Within r2SCAN, Ba3In2As2P2 in Cm (+1.5% biaxial strain in the (001) plane) is found to have a computed band-gap energy of 0.4 eV.
Within r2SCAN, tetragonal Bi2 Cu1 Lu1 in P4/nmm, No. 129 is found to have a computed band-gap energy of 0.0 eV.
Within MS-B86bl, orthorhombic Hg5 Se4 Sn1 Te2 in Pmm2, No. 25 is found to have a computed band-gap energy of 0.0 eV.
Within MN15, SiS in C2/m is found to have a computed band-gap energy of 2.2 eV.
orthorhombic Ge2 Mo1 Si4 Ti2 in C222, No. 21 was studied in SCAN, where its computed band-gap energy equals 0.0 eV.
Within HISS, orthorhombic Ni1 Pt1 Si2 in Pmc21, No. 26 (on the lattice of IrPtSi2) is found to have a computed band-gap energy of 0.0 eV.
monoclinic Ba1 La1 O6 Sr1 Ta1 in Cm, No. 8 (-3% uniaxial strain along [001]) was studied in HSE06, where its computed band-gap energy equals 5.2 eV.
Within TASK, monoclinic S1 Se2 Y2 in C2/m, No. 12 is found to have a computed band-gap energy of 2.5 eV.
Within rVV10, monoclinic C10H24P2O4 in C2/m, No. 12 is found to have a computed band-gap energy of 3.2 eV.
Within r2SCAN, TlKIn2O2 in Cm (at 6 GPa) is found to have a computed band-gap energy of 0.0 eV.
rhombohedral Al3 As5 Ga4 Sb2 in R3m, No. 160 was studied in r2SCAN, where its computed band-gap energy equals 0.2 eV.
As2S7 in P-1 (on the lattice of P2S7) was studied in PBE0, where its computed band-gap energy equals 2.7 eV.
monoclinic Nb1 Se4 Y1 in C2/c, No. 15 (+1.5% biaxial strain in the (100) plane) was studied in PBEsol, where its computed band-gap energy equals 0.0 eV.
Within GLLB-SC, tetragonal Al1 Ga1 S4 Zn1 in I-4, No. 82 is found to have a computed band-gap energy of 4.8 eV.
hexagonal Al1 C2 V4 Zn1 in P-6m2, No. 187 (+2% uniaxial strain along [1-100]) was studied in HISS, where its computed band-gap energy equals 0.0 eV.
Within PBEsol, MgCd2Hg2Se5 in I-4m2 (-0.8% biaxial strain in the (001) plane) (remark: doubtful: the gap is so narrow that the bands may be crossed or inverted) is found to have a computed band-gap energy of 0.1 eV.